- amorphous SiO₂ with a surface OH density of 4.1 nm⁻², adsorbed product of the step O-H* + SiMe3Cl → O-SiMe3* + HCl, coverage 0.69 per nm²: r²SCAN on r²SCAN+rVV10 geometries (remark: one small patch, and a learned potential made the glass; the surface is metastable, as it has a lower form; the product may have lower forms) change in vacuum level on adsorption (after minus before) -0.09 eV
- Ru(0001) slab with an ordered (2×2) overlayer of O adatoms in threefold hcp positions (¼ monolayer), Si atom (in C6H18N3Si; bonded to 3 N, and to O of the surface) of reacted SiH(NMe2)3 (split into C6H18N3Si (on O) and H (on Ru)), coverage 0.99 per nm²: RPBE ΔSCF on r²SCAN+rVV10 geometries (remark: its lab check passed, but had no case like this; other products may be lower) Si 2p3/2 BE (vs. EF, one-point calibration to experiment) 101.68 eV
- gas-phase dissociation GeMe3(acac)⁺ (in loosely held pieces) → GeMe2(acac)⁺ + CH3, acac: acetylacetonato: ωB97M-V//ωB97X-D3(BJ) (remark: not checked against measurements) dissociation energy D_0 0.09 eV
- β-Si3N4(0001) with 6.0 NH2 and 6.0 NH per nm², reaction N-AlMe(OiPr)* + NH3 → N-Al(NH2)(OiPr)* + CH4 (co-reactant's ligand exchange; following N-H* + AlMe2(OiPr) → N-AlMe(OiPr)* + CH4; the grafted Al is bonded to one N and two NH2 of the surface), 1.50 nm² cell: HSE06-D3(BJ)//r²SCAN+rVV10 (remark: r2SCAN+rVV10 missed its lab check on barriers; a lower path may exist) ΔE‡ (from the adsorbed state) 1.15 eV, transition state energy with respect to the isolated reactants 0.77 eV, reverse activation energy from an intermediate 1.90 eV, ΔE‡_overall, largest rise from any state to a subsequent one, desorption step included 1.15 eV
- gas-phase reaction Sb(OMe)3 → Sb(OMe)2 + OMe: r²SCAN-D4//PBE0-D3(BJ) (remark: not checked against measurements) bond dissociation enthalpy (BDE) at 298 K 297.8 kJ/mol
- vapor-phase ligand metathesis of SnCl₄ with BH₃ giving SnHCl₃ and BH₂Cl: PBE0-D3(BJ)//ωB97X-D3(BJ) (remark: not checked against measurements) enthalpy of the singlet transition state relative to the separated reactants at 298 K -14.6 kJ/mol
- a (001) superlattice of rutile TiO2 and ZrO2, 5 and 1 cation planes in turn, stress-free, space group Cmcm: r²SCAN+rVV10 (remark: not checked against measurements; the rutile cell can't hold a distortion that may lower it) O contribution to the valence band maximum 0.98, Ti weight at the conduction band minimum (CBM) 0.94
- 3-atom W cluster on TiN(111), with a full layer of O in the places of the next N, and H on one O in three, lowest form found, unreacted with the surface: PBEsol (remark: the same calculation in r2SCAN+rVV10 missed its lab check; rests on an intact structure that is metastable against reacting with the surface; an idealized termination; the flat form isn't level) island binding energy per atom with respect to well-separated adatoms (> 0 if bound) 1.15 eV, detachment energy of one atom to an isolated adatom 2.82 eV, formation energy per atom relative to the bulk metal 4.34 eV, cohesive energy per atom of the adsorbed cluster, including its bonding to the surface, vs. free atoms (positive = bound) 4.81 eV
- (Al_Hf, V_O) defect pair at the 180° domain wall parallel to (010) in the polar orthorhombic Pca2₁ phase of HfO₂, with the tetragonal pattern reversed and the polar layers in register, which is locally Pbca, charge +1, defect at (0, 0, 0) and (-0.25, -0.25, 0.25) of the non-polar parent's cell, 3-fold O site, one defect per 53 Å² of wall: r²SCAN+rVV10 (remark: not checked against measurements; the wall slides freely from some places; uncorrected for its images' field, which can attract the wall) defect–wall interaction energy, with attraction counted as positive 0.031 eV
- a W vacancy in a stack of amorphous Al2O3 between W(110) electrodes with 6.2 more O per nm², in the electrode's outer plane at interface 1, at a site bonded to 2 O + 6 W, 8.8×10¹³ per cm²: PBEsol (remark: one site in one model; includes a wider rearrangement of the stack; only its sign was checked against measurements) electron barrier shift (positive for an increase in effective work function) 0.33 eV
- vapor-phase ligand metathesis of CuCl with AlI₃ giving CuI and AlClI₂: ωB97X-D3(BJ) Cu–Cl bond distance (reacting bond, first reactant) 2.08 Å, Cu-Cl Mayer BO (reacting bond, reactant 1) 0.94, Cu Hirshfeld charge (first reactant) 0.42 e, separation between the Al and I atoms of the second reactant's reacting bond 2.43 Å, Al–I Mayer bond order in the second reactant (reacting bond) 1.29, Hirshfeld atomic charge q(Al) in the second reactant 0.35 e
- bare TiN(100) versus amorphous SiO2 with 4.1 OH per nm², initial uptake of dicarbonyl(methylcyclopentadienyl)(nitrosyl)molybdenum after the inhibitor butanethiol (100 Pa; a full layer wherever it stays), precursor at 10 Pa: transition-state theory on r²SCAN+rVV10 (no better than guessing on published processes) (remark: this method missed its lab check on sticking probabilities; first steps on ideal surfaces, not a film's selectivity; one patch of a glass that a learned potential made; the slab has a lower form; this approach missed its lab check on selectivity; uptake on TiN(100) may be too low) decades of uptake selectivity, TiN(100) over SiO₂, at 150 °C -39.4, decades of uptake selectivity, TiN(100) over SiO₂, at 250 °C -32.3, decades of uptake selectivity, TiN(100) over SiO₂, at 350 °C -27.5